## a shorted capacitor of tetragonal (P4mm) PbZr0.5Ti0.5O3 (001) between Pd(001) electrodes, 17 cation planes thick, ending in PbO, ordered alloy, fcc Pd strained to fit the film, single domain, planes counted from the interface that the polarization points away from
r2SCAN+rVV10 results
remark: not checked against measurements; an interface reacted
cation ⟨q$_{Bader}$⟩ in cation layer 1: 1.29 e
cation ⟨q$_{Bader}$⟩ in cation layer 2: 2.43 e
cation ⟨q$_{Bader}$⟩ in cation layer 3: 1.39 e
cation ⟨q$_{Bader}$⟩ in cation layer 4: 2.45 e
cation ⟨q$_{Bader}$⟩ in cation layer 5: 1.40 e
cation ⟨q$_{Bader}$⟩ in cation layer 6: 2.45 e

## diamond cubic Si [Fd-3m], Pt on Si's site next to interstitial Li, charge 0, spin 1/2, about C1 symmetry, nucleus: Si with 4 Si at 2.34 to 2.36 Å, 3.81 Å from the atom with the most spin
r2SCAN on HSE06 geometries results
remark: the ground state is unsure
spin-up minus spin-down electron count in the atom's Voronoi cell: 0.033 electrons

## monoclinic HfO$_{2}$(001) after fluorination, with 7.6 F atoms/nm² in bridge sites, C atom (bonded to 3 H and Si; one of 5 alike) of intact adsorbed SiMe3(NHSiMe3), adsorbate coverage of 0.95 per nm²
r2SCAN ΔSCF on r2SCAN+rVV10 geometries results
remark: its lab check passed, but had no case like this; one of several forms of this termination; the surface is metastable, as it has a lower form
C 1s binding energy (referenced to the vacuum level of the adsorbate-free surface, calibrated to one measured line): 289.71 eV

## orthorhombic SrBi$_{2}$Ta$_{2}$O$_{9}$ [Cmc2$_{1}$, orthorhombic], phosphorus at the bismuth position
r2SCAN with HSE06 band edges results
zero-phonon energy for hole capture at a centre of charge 0: 2.83 eV
relaxation energy E$_{rel}$ (hole capture, initial charge 0): 1.06 eV
mean phonon energy E$_{ph}$ for capture of a hole by the 0 charge state: 39 meV
classical hole capture barrier (q = 0): 0.73 eV
emission FWHM at 300 K for hole capture in charge state 0: 0.60 eV

## bare monoclinic ZrO2(-111), etch step *ZrBr + HBr(g) → *ZrBr-Br + H (on 1 O), where Br is shared with Zr (HBr splitting its H-Br bond; once the site has reacted with 1 HBr), 1.33 nm² cell
HSE06-D3(BJ)//r2SCAN+rVV10 results
remark: not checked against measurements; a barrierless path may exist; a higher saddle may lie on the way; the saddle covers only a later part of the step
activation energy from an intermediate: 0.35 eV
energy of the transition state relative to the isolated reactants: -0.52 eV

## β-Ga$_{2}$O$_{3}$ [C2/m, monoclinic], pair made of magnesium at the gallium position and a gallium monovacancy, on two Ga sites with 4 and 6 O neighbours (mean bond lengths 1.84 and 2.00 Å, respectively), total moment 1 μB at q = +1 and 2 μB at q = 0, metastable geometry at q = +1 and 0
r2SCAN + one-dimensional multiphonon theory with HSE06 coupling results
remark: the same atoms are lower as another defect; may be a broken-symmetry spin state; one charge is never the lowest (negative U); the pair isn't bound at some charges; the carrier changes its orbital on the way; the host also self-traps holes; from an extrapolated curve; such values missed their lab check badly, and real capture can be far faster
hole capture cross section by direct multiphonon emission at 300 K for the defect in charge state 0: 2.1e-16 cm²

## clean Ru(0001), band of the C-H stretch of CH3 bonded to three Ru (one mode per cell) at the reacting site after the step AlMe2(OiPr) → AlMe(OiPr)* + Me*, lateral cell size 1.0 nm²
GGA-PBEsol results
remark: the product may have lower forms
average length of the stretching bonds: 1.133 Å

## W(CO)$_{6}$/Si$_{0.5}$Ge$_{0.5}$(100) adsorption system, clean p(2×2) substrate with buckled dimers, non-dissociative adsorption, θ = 0.82 nm⁻²
r2SCAN+rVV10 results
remark: one random arrangement of the alloy
Bader net charge on the adsorbed molecule or its fragments: -0.09 e
ΔE$_{vac}$ on adsorption: -0.11 eV